Simulation summary

compound, space group, case, theory, remark, result
Hf3Ti3GeSi2, "P-62m, hexagonal", -, r²SCAN+D3(BJ)-ATM, -, volume per atom 17 Å³ per atom
Ag2Cu, "P4/nmm, tetragonal", -, r2SCAN meta-GGA, -, lattice parameter a 2.891 Å; lattice parameter c 11.02 Å; mass per unit volume 10.07 g/cm^3; average nearest-neighbor distance ⟨dNN⟩ 2.675 Å; minimum interatomic distance 2.450 Å
Y5Pd4Ga, "P4/mmm, tetragonal", "(110) face, film 9.8 angstroms in thickness", HSE06 hybrid DFT, -, theoretical electronic band gap 0.0 eV
In2GaP2Sb, "Imm2, orthorhombic", -, r2SCAN meta-GGA, -, volume per atom 27 Å³ per atom
Mg3ZrAu2, Pmc21, "(110) surface, 8.1 Å film", r2SCAN meta-GGA, doubtful: it includes the strain energy of another functional's geometry, surface energy per unit area 1.3 J m-2
Y2VPO8, "I-4m2, tetragonal", "F_{O} (next to 1 P), 1 in every 24 substituted", r²SCAN+D3(BJ)-ATM, -, substitutional energy 1.1 eV
NaRhSe2, "R-3m, rhombohedral", "Ni_{Rh}, 1 in every 7 substituted", PET-OMat-S (machine-learned potential), -, substitutional energy 0.6 eV
Zr4CoNi3Bi4, "P-43m, cubic", -, HSE06 hybrid DFT, -, theoretical electronic band gap 0.0 eV
SrPtAgGa2, P4/nmm, "(100) surface, 6.6 Å film", HSE12s, -, theoretical electronic band gap 0.0 eV
InGa5AlSb7, Cm, "Sn substituting for Sb (site 4 of 7), 1 in 21", r2SCAN meta-GGA, doubtful, substitutional energy 0.7 eV
post-perovskite CaIrO3, -, "(110) face, film 12.1 angstroms in thickness", BLYP, doubtful: it includes the strain energy of another functional's geometry, surface energy per unit area 1.4 J m-2
Zn4TeS3, "P-43m, cubic", -, WC, doubtful: it includes the strain energy of another functional's geometry, alloy formation enthalpy from the F-43m parent compounds ZnS and ZnTe 51.78 meV per atom
La2PTe, "R3m, rhombohedral", "V_{P}[0], 28-site supercell", TM, -, average DOS within approximately ±0.4 eV of the Fermi level 0.583 states/eV per atom
SrMgLaIn, "P4mm, tetragonal", "(110) face, film 5.6 angstroms in thickness", HSE06 hybrid DFT, -, theoretical electronic band gap 0.0 eV
Ga4Al2AsSb5, P3m1, "Bi substituting for Sb (site 3 of 5), 1 in 20", vdW-DF-cx, doubtful: it includes the strain energy of another functional's geometry, substitutional energy 0.5 eV
PdPtSi2S6, "Cm, monoclinic", -, r2SCAN meta-GGA, doubtful: it includes the strain energy of another functional's geometry, alloy formation enthalpy from the C2/m parent compounds PdSiS3 and PtSiS3 -0.917 meV per atom
ZrTiPt2Si2, "R3m, rhombohedral", "(11-20) face, film 8.4 angstroms in thickness", DFT (PBEsol), -, surface energy per unit area 2.2 J m-2
CeRh2Si2, "I4/mmm, tetragonal", "Ir_{Rh}, 1 in every 10 substituted", r2SCAN meta-GGA, doubtful: it includes the strain energy of another functional's geometry, substitutional energy -0.1 eV
Zr2TiSn2Se10, "C2/m, monoclinic", "2D sheet, 2-layer slab", HSE06+D3, -, cleavage energy Ecl 0.2 J m-2
Mg2Pd4In3, "P-3m1, trigonal", "(11-20) face, film 9.1 angstroms in thickness", HSE06 hybrid DFT, -, workfunction 4.3 eV
LaSeO3F, "P2_1/m, monoclinic", "(010) face, film 14.7 angstroms in thickness", DFT (PBEsol), "doubtful: the cells may differ in a second way, such as a distortion that only some of them made, so their differences needn't come from the stated change", surface energy per unit area 0.4 J m-2
GdMnO3, "Pnma, orthorhombic", -, HSE12, not the ground state, net magnetization 2.2 μB/atom
TaNb6Co6, "R-3m, rhombohedral", "(10-11) face, film 8.4 angstroms in thickness", DFT (PBEsol), -, average nearest-neighbor distance ⟨dNN⟩ 2.482 Å; slab thickness between the outermost nuclei 7.501 Å; minimum interatomic distance 2.351 Å
FrLuS2, R-3m, "(11-20) surface, 6.0 Å film", sX-LDA, -, electron affinity χ 2.2 eV
Mn6BGe2, "P31m, trigonal", "Mn_{Ge}[0], 27-site supercell", r2SCAN meta-GGA, -, mean radial displacement of the defect's first coordination shell (positive outward) 0.053 Å; maximum atomic displacement in the host lattice 0.177 Å
Hf3Ir5B2, "P4/mbm, tetragonal", "Pd_{Ir} (12-fold site), 10% Pd doping", HSE06 hybrid DFT, -, average DOS within approximately ±0.4 eV of the Fermi level 0.238 states/eV per atom
Al2In2AsSb3, C2, -, MACE-MPA-0 (machine-learned potential), -, formation enthalpy -0.2 eV/atom
CsK2I3, "I4/mmm, tetragonal", -, DFT (PBEsol), -, bulk elastic modulus 11 GPa
Sc4IrCoNi2, "R-3m, rhombohedral", "(11-20) face, film 8.9 angstroms in thickness", GAM, doubtful: it includes the strain energy of another functional's geometry, surface energy per unit area 1.7 J m-2
Ba4Ag2N, "P2_1/m, monoclinic", -, optB88-vdW, doubtful: it includes the strain energy of another functional's geometry, formation enthalpy -0.4 eV/atom
Ca2MnI6, "P-31m, trigonal", -, r²SCAN+rVV10, -, formation enthalpy -1.8 eV/atom
Ti3Ge2, "P4/mbm, tetragonal", -, OFR2, -, average DOS within approximately ±0.4 eV of the Fermi level 0.803 states/eV per atom